First-principles data

crystal, space group, functional, cell volume per atom [Å3/atom]
HoFe4Ge2, #58, GGA-PBE, 14